Simulation summary

Formula, Space group, Theory, Remark, E_form [eV per atom], experiment
tetragonal Al5Co4Ta, P4/mmm, mBEEF, doubtful: it includes the strain energy of another functional's geometry, -0.6, -
PdGa2, I4/mcm, r2SCAN+SOC, -, -0.4, -
MgCd2ZnS4, P-42m, DFT-HSE06, doubtful: it includes the strain energy of another functional's geometry, -1.0, -
tetragonal InScLa2O, P4/mmm, OFR2, -, -1.5, -
tetragonal PbCs2Cl2At2, I4/mmm, PET-MAD-S 1.6 (machine-learned potential), -, -1.6, -
MgThN2, Pmmn, DFT-HSE06, -, -1.3, -
monoclinic SnHfSr2O6, C2/m, DFT (LDA), -, -3.3, -
trigonal Sn2PtNi, P-3m1, DFT-HSE06, -, -0.5, -
orthorhombic NiIrMnMo, Pmmm, r2SCAN-L, doubtful: it includes the strain energy of another functional's geometry, -0.2, -
cubic RuZrTe, F-43m, RPA@r2SCAN, -, -0.8, -
triclinic IrCdRbIBr3Cl2, P1, DFT-PBEsol, -, -1.0, -
trigonal ordered Ca2BO3Br0.5Cl0.5, P3m1, optB88-vdW, doubtful: it includes the strain energy of another functional's geometry, -3.0, -
orthorhombic ordered Na2AuP0.5Sb0.5, Amm2, DFT-HSE06, -, -0.5, -
monoclinic ordered PbGe0.5Si0.5O4, C2/m, r2SCAN+rVV10, -, -1.6, -
tetragonal PdRhHf4, P4/mmm, DFT-PBEsol, -, -0.6, -
monoclinic Zn2Cd4Se3STe2, C2, DFT-r2SCAN, -, -0.7, -
orthorhombic ordered PbSi0.5Ge1.5, Imm2, SevenNet-l3i5 (machine-learned potential), -, 0.2, -
rhombohedral Fe2O3, R-3c, LAK, doubtful: it includes the strain energy of another functional's geometry, -1.4, formation enthalpy -822 kJ/mol (hematite)
tetragonal AuTa, P4/mmm, DFT-HSE06, doubtful: it includes the strain energy of another functional's geometry, 0.0, -
Ge3Pb5, R3m, r2SCAN+rVV10, doubtful: it includes the strain energy of another functional's geometry, 0.3, -
K2Li2Cd2Se3S, C2, PET-MAD-S 1.6 (machine-learned potential), -, -1.2, -
tetragonal GaIrV, I4mm, DFT-PBEsol, -, -0.4, -
cubic RuMnTi2, Fm-3m, RPA@PBEsol, doubtful: it includes the strain energy of another functional's geometry, -0.5, -
CaMgGa2, Fm-3m, MS0, -, -0.3, -